Calculated properties

## model SiOCH: methylated a-SiO₂, 2.8 Si-CH₃ nm⁻², 1.4 OH nm⁻², inhibitor layer of aniline (bound by aniline → C6H6N* + H*, opening a bond of the surface), 1.45 nm² periodic slab model
r²SCAN+rVV10 results
remark: this method missed its lab check on layers' densities and losses; one patch of a glass that a learned potential made; sensitive to the site; the slab may have a lower form; this layer may not form
saturation coverage θ_sat (filled until no sites remain or further molecules gain over 0.8 eV less than the first): 4.1 molecules per nm²

## He–Tl pair (neutral atoms, isolated), lowest electronic state found, relative to the separated-atom limit
scalar-relativistic LDA results
remark: not checked against measurements
E_int at R = 0.35 Å: 748.8 eV
E_int at R = 0.4 Å: 530.3 eV
E_int at R = 0.45 Å: 383.4 eV
E_int at R = 0.5 Å: 282.7 eV

## the reaction IrO(MeCp)* → IrO* + (MeCp)* on Ir(211)
RPBE//rev-vdW-DF2 results
activation barrier relative to the adsorbed reactant: 0.52 eV

## clean monoclinic HfO₂(001) surface, surface Hf atom (bonded to 5 O, and to 2 F of the adsorbate; 1.2 Å below the adsorbate-free surface's top heavy atom) beside reacted WF6 (split into F5OW (with O from the slab, on Hf) and F (on Hf)), adsorbate coverage of 0.95 per nm²
r²SCAN ΔSCF on r²SCAN+rVV10 geometries results
remark: its lab check passed, but had no case like this; the surface is metastable, as it has a lower form; its calibration, in a metal, may not carry over; other products may be lower; less sure for a transition metal in a compound
BE(Hf 4f7/2) relative to E_vac of the surface prior to adsorption (single-line experimental calibration): 22.60 eV

## wz-ZnO with a cation-site Cd concentration of 25%, (0001) growth plane, -2% biaxial strain, one quasi-random Zn₃₆Cd₁₂O₄₈ simulation cell, free of domain walls
r²SCAN results
remark: not checked against measurements
second-order elastic constant C11: 186 GPa
second-order elastic constant C12: 125 GPa
second-order elastic constant C13: 116 GPa
second-order elastic constant C33: 222 GPa
second-order elastic constant C44: 27 GPa

## cubic GaAs (F4̄3m), Si_As substitutional defect at a 90° Shockley partial with Ga core, Burgers vector 1/6⟨112⟩, line along ⟨110⟩, glide plane (111), core structure: glide set, with the double-period reconstruction, one defect per 16.0 Å of line
r²SCAN results
nearest-neighbour distance of Si in the bulk, charge state -1: 2.37 Å
Löwdin charge of Si in the bulk, charge state -1: -0.07 e

## 4H-SiC, P_C-Cᵢ associate, 4H polytype, charge -1, on the C site with 4 Si at 1.88 to 1.90 Å, atom: P with 4 Si at 2.12 to 2.16 Å, part of the defect
r²SCAN results
net Bader charge on P in the ground state: -2.02 e

## Nb impurity at the Sigma 3 (111) symmetric tilt boundary about [11̄0] in bcc Mo, A = 0.69 nm² per solute
r²SCAN results
remark: this method missed its lab check
segregation energy at the most stable site, relative to a substitutional site in bulk Mo (negative = favorable segregation): -0.08 eV

## the aqueous cleavage of the Ge-O bond of Ge(OGeH3)(OH)2-OGeH3 (a cluster model of GeO2) by water, 3 further explicit waters, in pure water, associative path
ωB97M-V/SMD//B3LYP-D4 results
remark: this method missed its lab check; the change with temperature is unreliable
Gibbs free energy barrier at 80 °C (largest rise from the reactants or any preceding minimum): 77.2 kJ/mol
common logarithm of the transition-state theory (TST) rate per bond per second in pure water at 80 °C: 1.4
Gibbs free energy barrier at 160 °C (largest rise from the reactants or any preceding minimum): 93.3 kJ/mol
common logarithm of the transition-state theory (TST) rate per bond per second in pure water at 160 °C: 1.7

## anatase-type TiO₂ containing 1 oxygen vacancy and 2 Ti-site Y for every 16 formula units, lowest-energy configuration found, zero stress, space group Pm, axes of the ideal anatase cell with a ≤ b
DFT-LDA results
remark: the same calculation in PBEsol on the r2SCAN+rVV10 structure missed its lab check; the anatase cell is probably only metastable
optical dielectric constant ε_opt (E ∥ a): 6.24
ε^∞_bb: 5.93
ε^∞_cc: 5.64

## diamond cubic Si, point defect Co_Si, charge -1, spin 1, about Cs symmetry, nucleus: Si with 1 Co at 2.31 Å and 3 Si at 2.33 to 2.38 Å, 2.31 Å from the atom with the most spin, mean of 2 alike
DD-PBE0 on HSE06 geometries results
local spin population from Voronoi analysis: 0.053 electrons

## O_i defect in amorphous In-Ga oxide, cation ratio In:Ga = 1:2, at a site where it rests at charge 0 as a peroxide ion, with O bonded to Ga at 2.01 Å, Ga at 2.10 Å, In at 2.45 Å, and O bonded to Ga at 1.94 Å, In at 2.33 Å
r²SCAN results
remark: a learned potential made the glass; not checked against measurements, and a related check on crystals missed; a single hole may be bound too weakly; one site in one model
trap depth Ec − Et (−/0): 0.69 eV
trap depth Ec − Et (2−/−): 1.29 eV
trap level Et − Ev (−/0): 1.18 eV
trap level Et − Ev (2−/−): 0.58 eV